| crystal | method | remark | result |
|---|---|---|---|
| Cu6Sn5 (100) grown on cubic SrZrO3 (110) | r²SCAN+rVV10 | this method failed a lab check: work of separation | ideal work of separation (W_sep) 0.901 J m-2 |
| FeSc/a-Al2O3 gate stack | r2SCAN | a learned potential made the glass | separated-electrode WF 3.00 eV; unrelaxed W_sep 3.41 J m-2 |
| Ho2O2Se (0001)/CuAlSe2 (101) stack | r²SCAN+rVV10 with HSE06 band edges | 4f levels left out | barrier height for holes going from Ho2O2Se to CuAlSe2 -0.288 eV; barrier height for electrons going from CuAlSe2 to Ho2O2Se 0.365 eV |
| GaSb/Hg0.0625Zn0.9375Se0.125Te0.875 heterojunction, coherently strained to (110)-oriented GaSb | HSE06 + SOC | - | barrier height for holes going from GaSb to Hg0.0625Zn0.9375Se0.125Te0.875 0.743 eV; calculated bandgap of GaSb 0.593 eV; calculated bandgap of Hg0.0625Zn0.9375Se0.125Te0.875 1.61 eV |